First-principles data

| Formula | Symmetry | Functional | Theoretical Eg^SOC [eV] |
|---|---|---|---|
| ScMgSn₂ | P4/mmm | r²SCAN | 0.00 |
| BaCa2Bi2O7 | I4/mmm | r²SCAN | 0.00 |
| AgBi₂S₄ | Fd3̄m | HSE | 0.00 |
| Tl₄Pa₃NbO₁₂ | Im3̄m | HSE | 3.38 |